[DFT (PBEsol)] (110) tetragonal ordered AgCl₀.₅Br₀.₅ surface (I-42d), 6.4 Å thick: ionisation energy = 6.2 eV
[DFT (PBEsol)] orthorhombic Sr₂Pt₄Al₃Si (C222): electronic DOS in a window of about ±0.4 eV centered on the Fermi energy = 0.504 states/eV per atom